{"compound": "gallium antimonide (GaSb)", "system": "film with its surfaces parallel to the (110) planes, roughly 11 Å in thickness, outermost Sb sites occupied by P", "method": "HSE06@PBE", "IP [eV]": 5.03}
{"compound": "lead(II) oxide (PbO)", "space_group": "P4/nmm, tetragonal", "system": "2D sheet, thickness of 2 layers", "method": "rVV10", "IP [eV]": 4.48}
{"compound": "tungsten diselenide (WSe2)", "system": "2D sheet", "method": "GGA-PBEsol", "IP [eV]": 5.14}
{"compound": "Cd2ZnSSe2", "space_group": "I-4m2", "system": "(100) surface, 10.5 Å film", "method": "LDA", "IP [eV]": 5.76}
{"compound": "coloradoite (mercury telluride)", "system": "(110)-oriented surface, 13.8 Å thick layer", "method": "LDA", "IP [eV]": 5.11, "experimental value": "HgTe (F-43m): ionisation energy = 5.5 eV (photoelectric threshold)"}
{"compound": "rubidium iridium gold carbide Rb4IrAuC4", "space_group": "P-3m1, trigonal", "system": "(11-20)-oriented surface, 5.5 Å thick layer", "method": "GGA-PBE", "IP [eV]": 1.12}
{"compound": "alpha-potassium bifluoride(100) surface", "system": "14.0 Å thick layer", "method": "LDA", "IP [eV]": 8.54}
{"compound": "GeSiO4(010) surface", "space_group": "P2_1/c, monoclinic", "system": "4.4 Å thick layer", "method": "GGA-PBE", "IP [eV]": 8.65}
{"compound": "HfSiO4", "space_group": "Cmmm", "system": "(010) surface, 12.9 Å film", "method": "r²SCAN", "IP [eV]": 7.54}
{"compound": "orthorhombic zinc germanium nitride(100) surface", "system": "8.2 Å thick layer", "method": "HSE06@PBE", "IP [eV]": 6.44}
{"compound": "anatase TiO2", "space_group": "I41/amd", "system": "(100) surface, 5.7 Å film", "method": "GGA-PBE", "IP [eV]": 6.90, "experimental value": "TiO2 (anatase, I41/amd): ionisation energy = 7.3 eV (valence band maximum relative to vacuum)"}
{"compound": "silver tetrachloroaluminate (AgAlCl4)", "space_group": "C2/m, monoclinic", "system": "2D sheet, thickness of 2 layers", "method": "PBE+D3(BJ)", "IP [eV]": 6.47}
{"compound": "delafossite LaCuO2(11-20) surface", "space_group": "R-3m, rhombohedral", "system": "3.9 Å thick layer", "method": "GGA-PBE", "IP [eV]": 4.15}
{"compound": "zinc-blende GaN", "space_group": "F-43m", "system": "(110) surface, 20.7 Å film", "method": "GGA-PBE", "IP [eV]": 5.63, "experimental value": "GaN (P63mc): ionisation energy = 7.5 eV (p-type; sum of electron affinity and band gap)"}
{"compound": "lithium scandate (LiScO2)", "space_group": "P4_12_12, tetragonal", "system": "(001)-oriented surface, 4.9 Å thick layer", "method": "HSE06", "IP [eV]": 5.72}
{"compound": "Si2N2O", "system": "(010) film, about 8 Å thick, with As for the outermost N", "method": "PBE+D3", "IP [eV]": 4.81}
{"compound": "diaspore (HAlO2)", "space_group": "Pnma", "system": "(010) surface, 4.3 Å film", "method": "GGA-PBE", "IP [eV]": 8.49}
{"compound": "AuSbTe2(11-20) surface", "space_group": "R3m, rhombohedral", "system": "4.1 Å thick layer", "method": "GGA-PBE", "IP [eV]": 3.98}
{"compound": "rock-salt lead selenide(001) surface", "system": "12.5 Å thick layer", "method": "HSE06", "IP [eV]": 4.84}
{"compound": "ScHO2", "space_group": "Cmc21", "system": "sheet, 1 layer", "method": "vdW-DF-cx", "IP [eV]": 5.57}
{"compound": "LiBSe2(11-20) surface", "space_group": "P3m1, trigonal", "system": "8.8 Å thick layer", "method": "r²SCAN", "IP [eV]": 4.65}
{"compound": "Ti2Pt2GeSi(11-20) surface", "space_group": "R3m, rhombohedral", "system": "8.3 Å thick layer", "method": "GGA-PBEsol", "IP [eV]": 4.28}
{"compound": "WSSe", "space_group": "R3m, rhombohedral", "system": "2D sheet, thickness of 3 layers", "method": "LDA", "remark": "doubtful", "IP [eV]": 4.07}
{"compound": "TiAsCl", "space_group": "P3m1, trigonal", "system": "2D sheet, thickness of 2 layers", "method": "GGA-PBEsol", "remark": "doubtful", "IP [eV]": 5.07}